Calculated properties

We ran ωB97M-V/SMD//B3LYP-D4 on the aqueous cleavage of the Si-H bond of SiH(NH2)2-H (a cluster model of hydrogen-rich nitride or polysilazane) by HF (3 further explicit waters, etchant at 1 mol/L, associative path) (remark: this method missed its lab check) and found that its reactant-complex free energy at 25 °C, referenced to the free reactants is 8.9 kJ/mol, its ΔG of TS1 for Si-F bond formation at 25 °C with respect to the separate reactants is 18.9 kJ/mol, its G(first intermediate, adduct) − G(separated reactants) at 25 °C is -48.0 kJ/mol, its Gibbs energy at 25 °C of the 2nd TS (Si–O bond formation, 2 hydrogen transfers) minus that of the separated reactants is 21.3 kJ/mol, its free energy of intermediate 2 (an adduct) with respect to the isolated reactants at 25 °C is -69.7 kJ/mol and its free energy of the third TS referenced to infinitely separated reactants (Si–H breaks and H transfer) at 25 °C is 13.4 kJ/mol. When interstitial N at the coincidence interface of tetragonal MoSi2(110) with TiN(001) (one solute atom per 1.06 nm², matched at 6:12 surface cells, rotated by 1.7°, TiN strained by 2.7% and -3.8%) is calculated with GGA-PBEsol (remark: the same calculation in r2SCAN missed its lab check; an idealized interface, with no sites tried inside the TiN), the Rice-Wang strengthening energy per solute atom (positive = strengthening, negative = embrittling), solute remaining on the TiN surface is 1.75 eV. When the reaction HF(g) → HF(surface, split or whole) on β-Si3N4(10-10) with 4.5 NH2 and 4.5 NH per nm², after adsorbing 3.0 HF per nm² (1.32 nm² cell) is calculated with RPBE//r²SCAN+rVV10 (remark: not checked against measurements), the ΔEr averaged over coverage from 0 to this value is -1.25 eV and the mean ΔE_rxn from 1.5 nm⁻² up to this coverage is -1.22 eV. We ran RPBE on hcp-Ru STGB (11-22)[1-100] with S solute (one solute atom per 0.95 nm²) (remark: only its sign in r2SCAN was checked against measurements) and found that its Rice-Wang ΔW_sep per solute, most favorable free-surface site on either side of the fracture (< 0 embrittling) is -3.81 eV. When the reaction NiCp(NO)* → Ni(Cp)* + NO* on Si-terminated NiSi2(111) precovered with 15.6 Ni per nm² (1.15 nm² cell) is calculated with optB88-vdW//rev-vdW-DF2 (remark: the same calculation in rev-vdW-DF2 missed its lab check on clean surfaces' barriers), the energy barrier for the surface reaction from the adsorbed initial state is 0.88 eV and the TS energy vs. gas-phase reactant is -1.57 eV. When O interstitial near the HfO2–Si(001) interface (7.1 Å into the amorphous HfO2 from interface 2, the lower (001) face of Si against HfO2, bonded to 2 Hf + 1 O at charge 0, bonded to 3 Hf at charge -2) is calculated with HISS (remark: one site in one model; shallow levels aren't counted; includes a wider rearrangement of the stack; its depth differs with its charge), the q for all EF within the Si band gap is -2 e. We ran r²SCAN+rVV10//rev-vdW-DF2 on CH3CH2OH(ads) → CH3CHOH(ads) + H(ads) on Mo(110) at a CH2CHCH2 precoverage of 2.7 nm⁻² (1.12 nm² cell) (remark: not checked against measurements) and found that its ΔE of reaction with adsorbates at infinite separation is -0.39 eV. When Sc on Ga's site next to a vacancy of N in wurtzite GaN (P63mc) (charge -1, spin 1, about Cs symmetry, nucleus: Ga with 4 N at 1.94 to 1.95 Å, 5.08 Å from the atom with the most spin) is calculated with HSE (remark: the ground state is unsure), the Voronoi spin population of the atom is 0.012 electrons, the s-orbital spin population in the atom's PAW sphere is 0.004 electrons, the local p-channel spin population (PAW-sphere projection) is 0.006 electrons and the d-orbital spin population in the atom's PAW sphere is 0.002 electrons. When an N-vacancy–2F complex near the interface of a Si2N2O overlayer on Si(001) (0.2 Å into the Si from interface 1) is calculated with HSE (remark: one site in one model; the defect moves or rebonds away from this site; not checked against measurements), the ΔE_pass (molecular F2 reference, EF at Si midgap, negative if exothermic) is -9.04 eV and the passivation reaction energy (negative if exothermic) from 2 HF, releasing H2 (Fermi level at mid-gap of Si) is -3.23 eV. We ran r²SCAN+rVV10 on wurtzite AlN with Zn on 8.33% of the cation sites and Ti on 8.33% of the cation sites ((0001) film at +1% biaxial strain, one quasi-random Al40Zn4Ti4N48 cell, uniform polarization reversal through the layered hexagonal structure) and found that its average volume per cation in the transition-state structure is 19.16 Å3, its saddle-point c/a ratio is 1.390 and its calculated band gap Eg (at the transition state) is 1.43 eV. When the reaction Rh(cod)(Cp)* + O* → Rh(cyclo[CCHCHCHCH])(cod)* + OH* on Rh(211) precovered with 7.9 O per nm² (1.78 nm² cell, cod: 1,5-cyclooctadiene) is calculated with rev-vdW-DF2 (remark: this method missed its lab check on clean surfaces' barriers; the layer rearranges into a higher form than its reference, and a lower one may exist; the clean surface's cell may differ in width), the TS energy shift, covered minus clean surface, gas-referenced is 2.66 eV. We ran r²SCAN on a Zn atom (bonded to 6 O; to 5 O without the defect; 3.63 Å from the defect) at an O vacancy with one H 3.4 Å away (charge -1; as H on metal; the missing O was bonded to 3 In and 1 Zn; the metals nearest to the vacant site are Zn at 1.6 Å, In at 1.9 Å, In at 1.9 Å, In at 2.8 Å and In at 3.4 Å) in amorphous In-Zn mixed oxide with a molar In-to-Zn ratio of 1:1 (remark: not checked against measurements; a learned potential made the glass; it may ionize in a larger cell; metals trap two of the electrons, and in HSE06 such forms are almost never as stable as charge +1; without the cell's charged background, about 0.2 eV higher per unit of positive charge; with the core hole its sign may differ) and found that its Zn 1s binding energy shift in the initial-state approximation, relative to the Zn mean in the pristine film is -0.33 eV and its initial-state Zn 1s core-level binding energy shift relative to the same atom in the defect-free structure is 0.04 eV. When zinc-blende-type Zn0.67Mg0.33O alloyed with Sr at a cation fraction of 16.7% (stress-free, one quasi-random Zn24Mg16Sr8O48 cell) is calculated with HSE06 on r²SCAN+rVV10 geometries (remark: not checked against measurements), the VBM position with the wurtzite VBM as zero, anion-aligned is 0.02 eV and the lowest unoccupied level relative to that of the wurtzite phase, aligned at the anions is -0.04 eV. When a Ga atom (bonded to 5 O; 3.43 Å from the defect) at an O vacancy holding one H (charge +1; as H on metal; the missing O was bonded to 2 In and 1 Ga; nearest metals Ga at 1.7 Å, In at 2.1 Å, In at 2.3 Å, Ga at 3.4 Å and Ga at 3.5 Å) in amorphous In-Ga mixed oxide with a molar In-to-Ga ratio of 1:2 is calculated with LAK on r²SCAN geometries (remark: such values missed their lab check; a learned potential made the glass), the quadrupole interaction constant C_Q of the ⁷¹Ga nucleus is 21.5 MHz. We ran transition-state theory with Eckart tunneling on PBE0-D3(BJ)//ωB97X-D3(BJ) on gas-phase ligand exchange between YCl3 and SiH2I2 to form YCl2I and SiH2ClI (remark: not checked against measurements) and found that its log10 of the bimolecular rate constant in cm³/(molecule·s) at 100 °C (high-pressure limit) is -15.6, its log10 of the bimolecular rate constant in cm³/(molecule·s) at 200 °C (high-pressure limit) is -15.5, its log10 of the bimolecular rate constant in cm³/(molecule·s) at 300 °C (high-pressure limit) is -15.4 and its log10 of the bimolecular rate constant in cm³/(molecule·s) at 400 °C (high-pressure limit) is -15.3. We ran r²SCAN+rVV10 on the band of the antisymmetric C-H stretch of CH3 bonded to Al (2 modes per cell) at the reacting site after the step O-H* + O-AlMe2* → (O)2AlMe* + CH4 (earlier: AlMe3 monomer binds at O-H and loses Me as CH4) on a-InGaZnO4 with 6.9 surface OH sites per nm² (1.2 nm² cell) (remark: one small patch, and a learned potential made the glass; the product may have lower forms) and found that its average length of the bonds undergoing the stretching vibration is 1.095 Å. We ran HSE on H interstitial near the o-Hf0.5Zr0.5O2(100)/a-SiO2 interface (6.4 Å into the amorphous SiO2 from interface 1, bonded to 1 O at charge +1, bonded to 1 Si at charge -1) (remark: one site in one model; a metastable level; the H stays a proton, with its electrons on the stack's own atoms; its depth differs with its charge; this method missed its lab check) and found that its ε(0/-1) − E_VBM (orthorhombic Hf0.5Zr0.5O2) is 3.80 eV, its trap depth ε(0/-1) below the o-Hf0.5Zr0.5O2 CBM is 1.76 eV, its 0/-1 trap level above the valence band edge of amorphous SiO2 is 4.22 eV and its thermodynamic transition level (0/-1), energy below the conduction band minimum of amorphous SiO2 is 3.25 eV. When the gas-phase ion-pair formation e⁻ + SeH(NEt2) → Se(NEt2)⁺ + H⁻ + e⁻ is calculated with r²SCAN-D4//ωB97X-D3(BJ) (remark: not checked against measurements), the thermochemical reaction threshold ΔE(0 K) is 9.39 eV. When CH3N(C)CH2C(CH3)O* + O* -> CH3N(C)CH2C(CH2)O* + OH* on Ni (111) is calculated with optB88-vdW//rev-vdW-DF2 (remark: not checked against measurements), the ΔE of reaction with adsorbates at infinite separation is -0.08 eV. We ran LAK on r²SCAN geometries on an O atom (bonded to 3 Ga at 1.82 to 2.01 Å) in amorphous In-Ga-Zn oxide (In:Ga:Zn = 1:4:1) (defect-free, quenched sample 7) (remark: such values missed their lab check; a learned potential made the glass) and found that its ¹⁷O quadrupolar coupling constant C_Q is 4.68 MHz. We ran DD-PBE0 on HSE06 geometries on Be on Si's site next to Ti on Si's site in 4H-SiC (P63mc) (4H polytype, charge 0, spin 1, on the hexagonal site of Si and the quasi-cubic site of Si, about Cs symmetry, nucleus: Si with 4 C at 1.86 to 1.90 Å, 1.86 Å from the atom with the most spin, mean of 2 alike) and found that its Voronoi spin population of the atom is 0.001 electrons. When an isolated slab with 6 metal-atom layers built from bulk P21/c Hf0.5Zr0.5O2 in the (001) orientation (Hf and Zr in alternate planes, 2×1 cell, bare, doped with 2 Sm for Hf and 1 O vacancy per 53 Å² cell, dopants in the second cation layer at the face with the lower vacuum level before doping) is calculated with one-shot HSE06 on r²SCAN+rVV10 orbitals and geometries (remark: the same calculation in r2SCAN+rVV10 missed its lab check; includes a rearrangement of a face with the dopants in the middle), the segregation energy relative to the film centre, negative if favourable is 0.019 eV per Sm. When an O atom (neighbours Ga at 1.82 Å (which has 4 O), Ga at 1.88 Å (5 O), In at 2.10 Å (6 O); 3.42 Å from the defect) at an O vacancy holding two H (charge 0; as two H on metals; the missing O was bonded to 3 In and 1 Ga; nearest metals In at 2.1 Å, Ga at 2.2 Å, In at 2.4 Å, In at 2.4 Å and Ga at 3.7 Å) in amorphous mixed oxide of indium, gallium and zinc in the atomic proportions 3:2:1 is calculated with r²SCAN ΔSCF (remark: not checked against measurements; a learned potential made the glass), the ΔBE(O 1s) relative to the O mean in the defect-free film is -0.87 eV. We ran LAK on r²SCAN geometries on a Ga atom (bonded to 4 O; 2.84 Å from the defect) at an O vacancy (charge +2; the missing O was bonded to 1 In and 2 Ga; nearest metals Ga at 2.2 Å, Ga at 2.3 Å, In at 2.5 Å, Ga at 2.8 Å and Ga at 3.6 Å) in amorphous In-Ga oxide (In:Ga = 1:1) (remark: such values missed their lab check; a learned potential made the glass) and found that its quadrupole interaction constant C_Q of the ⁷¹Ga nucleus is 8.0 MHz.